- clean W(110) surface, reaction Ta(NtBu)(NMe2)3 → C10H26N4Ta* + H* (by C-H scission; Ta(NtBu)(NMe2)3 = (tert-butylimido)tris(dimethylamido)tantalum) at a full inhibitor layer of aniline (bound by aniline → C6H6N* + ½ H2; 2.7 per nm²), 1.48 nm² cell, gas at 10 Pa: transition-state theory on optB88-vdW//r2SCAN+rVV10 (remark: not checked against measurements; a product has no bond to the surface, and might desorb; an unconfirmed saddle; the inhibitors move aside, over an unknown barrier; with estimated vibrations) log10 of the reverse rate constant in s⁻¹ (250 °C) 8.3
- clean Ru(0001) surface, reaction Ta(NMe2)5 → Ta(NMe2)4* + NMe2* (Ta(NMe2)5 = pentakis(dimethylamido)tantalum) at a full inhibitor layer of bis(dimethylamino)dimethylsilane (bound by SiMe2(NMe2)2 → SiC6H17N2* + ½ H2; 1.9 per nm²), less one molecule per cell,, 1.57 nm² cell: r2SCAN+rVV10 (remark: not checked against measurements; the inhibitors move aside, over an unknown barrier; the top may be a constrained point on the way into the layer) transition-state energy (relative to the separated reactants) 0.28 eV, shift of the transition-state energy by the inhibitor (inhibited less uninhibited surface, each at its best site) 2.60 eV
- α-cristobalite SiO2(101) with 4.9 single silanols per nm², (cyclopentadienyl)tris(dimethylamido)hafnium adsorbed, 1.63 nm² cell, gas at 10 Pa: transition-state theory on HSE06-D3(BJ)//r2SCAN+rVV10 (remark: not checked against measurements) log10 of the equilibrium fractional coverage by the intact molecule, ignoring reactions (250 °C) -5.2
- a-HfO2 with a surface OH coverage of 6.7 per nm², Hf(NO3)4 adsorbed on a full inhibitor layer of acetic acid (bound by AcOH + OH* → C2H3O2* + H2O; 6.7 per nm²), less one molecule per cell,, 1.19 nm² cell: transition-state theory on optB88-vdW//r2SCAN+rVV10 (remark: not checked against measurements; one patch of a glass that a learned potential made; with estimated vibrations) Arrhenius activation energy of molecular desorption (250 °C) 1.55 eV, log10 of the rate constant of molecular desorption in s⁻¹ (150 °C) 2.2, log10 of the rate constant of molecular desorption in s⁻¹ (250 °C) 5.8, log10 of the rate constant of molecular desorption in s⁻¹ (350 °C) 8.2
- bare Mo(110), reaction AlCl3 → AlCl* + Cl* + Cl* (in which further bonds part too), 1.12 nm² cell, gas at 10 Pa: transition-state theory on rev-vdW-DF2//r2SCAN+rVV10 (remark: this method missed its lab check on sticking probabilities; the saddle may be that of another motion; with estimated vibrations) log10 of the rate constant of the reaction from the adsorbed state in s⁻¹ (250 °C) 9.6
- bare Cu(111), reaction Ru(tmm)(CO)3 → Ru(tmm)(CO)2* + CO* (Ru(tmm)(CO)3 = tricarbonyl(trimethylenemethane)ruthenium) at a full inhibitor layer of 1,3-diisopropylimidazol-2-ylidene (bound by IiPr → IiPr*; 1.3 per nm²), 1.48 nm² cell, gas at 10 Pa: transition-state theory on optB88-vdW//r2SCAN+rVV10 (remark: not checked against measurements; from a constrained structure, not a true saddle; the inhibitors move aside, over an unknown barrier; the product can fall back, so it assumes a further step that takes 1 s; the top may be a constrained point on the way into the layer; with estimated vibrations) log10 of the net rate per site in s⁻¹, ignoring competing reactions (150 °C) -10.3, log10 of the net rate per site in s⁻¹, ignoring competing reactions (250 °C) -10.9, log10 of the net rate per site in s⁻¹, ignoring competing reactions (350 °C) -11.2
- hydrogen-passivated Si0.5Ge0.5(100)-(2×1) surface with a single H on every dimer atom, reaction Ge-H* + MoF6 → Ge-F* + MoHF5, 1.22 nm² cell: optB88-vdW//r2SCAN+rVV10 (remark: not checked against measurements; one random arrangement of the alloy) reaction energy (from the separated reactants to the adsorbed products) 0.11 eV, reaction energy (from the separated reactants to the separated products) 0.91 eV, desorption energy of the gaseous product 0.80 eV
- clean (100) surface of TiN, tricarbonyl(trimethylenemethane)ruthenium adsorbed on a full inhibitor layer of butanoic acid (bound by nPrCOOH → C4H7O2* + ½ H2; 5.6 per nm²), less one molecule per cell,, 1.78 nm² cell: r2SCAN+rVV10 (remark: its electronic state is in doubt) shortest distance from the molecule's O to an inhibitor's H 2.65 Å, height of the precursor's Ru above the undisturbed layer's top heavy atom 2.6 Å, net Bader charge of the adsorbed molecule -0.01 e
- amorphous Si3N4 with 4.3 NH2 and 4.3 NH per nm², HfCl4 adsorbed on a full inhibitor layer of (3-aminopropyl)triethoxysilane (bound by APTES → SiC9H22NO3* + H*; 1.7 per nm²), 1.16 nm² cell, gas at 10 Pa: transition-state theory on optB88-vdW//r2SCAN+rVV10 (remark: not checked against measurements; one patch of a glass that a learned potential made; the reference layer relaxed to a lower form; the slab has a lower form; with estimated vibrations) log10 of the equilibrium fractional coverage by the intact molecule, ignoring reactions (250 °C) 0.0
- amorphous Al2O3 with 7.2 OH per nm², reaction [C6H5O3P]H* + MoCl5 → [C6H5O3P]MoCl4* + HCl at a full inhibitor layer of phenylphosphonic acid (bound by PhPO3H2 + OH* → PC6H6O3* + H2O; 3.6 per nm²), less one molecule per cell,, 1.11 nm² cell, gas at 10 Pa: transition-state theory on rev-vdW-DF2//r2SCAN+rVV10 (remark: not checked against measurements; an unconfirmed saddle; one patch of a glass that a learned potential made; the reference layer relaxed to a lower form; the slab has a lower form; with estimated vibrations) log10 of the rate constant of the reaction from the adsorbed state in s⁻¹ (400 °C) -0.7
- clean Rh(111) surface, reaction [C4H9S]* + Ru(EtCp)2 → EtCp* + [C4H9S]Ru(EtCp) (Ru(EtCp)2 = bis(ethylcyclopentadienyl)ruthenium) at a full inhibitor layer of butanethiol (bound by BuSH → C4H9S* + ½ H2; 7.0 per nm²), 0.99 nm² cell, gas at 10 Pa: transition-state theory on r2SCAN+rVV10 (remark: not checked against measurements; a structure isn't fully relaxed; a surface atom is drawn up, over an unknown barrier; an inhibitor lifts off the surface, over an unknown barrier; from a constrained structure, not a true saddle; r2SCAN+rVV10's magnetism here may be an artefact; with estimated vibrations) log10 of the prefactor of the reaction from the adsorbed state in s⁻¹ (250 °C) 13.0, log10 of the rate constant of the reaction from the adsorbed state in s⁻¹ (250 °C) -37.7
- clean Co(0001) surface, reaction [C4H10O3P]* + Ru(tmm)(CO)3 → [C4H10O3P]Ru(tmm)(CO)2* + CO (Ru(tmm)(CO)3 = tricarbonyl(trimethylenemethane)ruthenium) at a full inhibitor layer of butylphosphonic acid (bound by BuPO3H2 → PC4H10O3* + ½ H2; 5.4 per nm²), 1.47 nm² cell, gas at 10 Pa: transition-state theory on optB88-vdW//r2SCAN+rVV10 (remark: not checked against measurements; a structure isn't fully relaxed; from a constrained structure, not a true saddle; the final products' energy is unknown; with estimated vibrations) log10 of the net rate per site in s⁻¹, ignoring competing reactions (150 °C) -75.9, log10 of the net rate per site in s⁻¹, ignoring competing reactions (250 °C) -61.6, log10 of the net rate per site in s⁻¹, ignoring competing reactions (350 °C) -51.9
- H/Ge(100)-(2×1) at one H per dimer atom, AsH3 adsorbed, 1.28 nm² cell: r2SCAN+rVV10 (remark: not checked against measurements) molecular adsorption energy (negative if bound) -0.22 eV
- hydrogen-terminated silicon (110) surface with one H atom on each topmost Si, reaction MoCl5 → MoCl4* + Cl* (opening one of the surface's Si-Si bonds), 1.25 nm² cell, gas at 10 Pa: transition-state theory on r2SCAN+rVV10 (remark: this method missed its lab check on sticking probabilities; a higher saddle may lie on the way; a spin crossing wasn't calculated; other bonds change too; the product can fall back, so it assumes a further step that takes 1 s; with estimated vibrations) log10 of the net rate per site in s⁻¹, ignoring competing reactions (150 °C) -15.5, log10 of the net rate per site in s⁻¹, ignoring competing reactions (250 °C) -15.1, log10 of the net rate per site in s⁻¹, ignoring competing reactions (350 °C) -14.9, log10 of the net rate per site in s⁻¹, ignoring competing reactions (450 °C) -14.7